Simulation summary

We ran r²SCAN on silver mercury tin fluoride (Ag₂HgSnF₈) [P2/m] and found that its energy spacing of the two uppermost valence bands is 0.05 eV.
When YHfCu2Sn2 [P-3m1] is calculated with r²SCAN, the occupation n_4d per Y atom is 2.2, the Y 4d-band center vs. EF (occupied states) is -2.23 eV, the occupation n_5d per Hf atom is 3.2, the Hf 5d-band center vs. EF (occupied states) is -2.58 eV, the occupation n_3d per Cu atom is 9.7 and the Cu 3d-band center vs. EF (occupied states) is -3.58 eV.
When CsCl-type AuCd is calculated with r²SCAN, the bare plasma frequency ωpl is 9.14 eV, the RMS Fermi velocity is 15.6 ×10⁵ m/s and the product of resistivity and mean free path is 9.25 ×10⁻¹⁶ Ω m².
When Sc6Cu5 [Immm] is calculated with r²SCAN, the bare plasma frequency ωpl is 3.17 eV, the RMS Fermi velocity is 3.29 ×10⁵ m/s, the product of resistivity and mean free path is 17.2 ×10⁻¹⁶ Ω m², the plasma frequency along the direction where it is lowest is 2.02 eV, the highest plasma frequency ωp in any direction is 4.17 eV and the electrical resistivity times electron mean free path (ρ·λ) for transport along the best axis is 10.0 ×10⁻¹⁶ Ω m².
We ran r2SCAN+rVV10 on indium sulfide (In₂S) [R-3m] and found that its incompressibility is 42 GPa.
When cobalt niobium selenide (CoNb₃Se₈) [Pmm2] is calculated with r2SCAN+rVV10, the elastic constant C11 is 145 GPa, the elastic constant C12 is 13.1 GPa, the elastic constant C13 is 46.5 GPa, the elastic constant C22 is 48.0 GPa, the elastic constant C23 is 14.2 GPa and the elastic constant C33 is 139 GPa.
We ran r2SCAN+U on double perovskite La₂CoTiO₆ and found that its E(VB) − E(VB−1) in the spin channel of the valence-band maximum is 0.00 eV.
We ran r2SCAN+rVV10 on Tl3HoI6 [C2] and found that its conduction-band effective mass along b is 0.54 m_e, its electron effective mass at 17° from the a axis is 0.60 m_e and its conduction-band effective mass at 17° from the normal to the (001) plane is 0.71 m_e.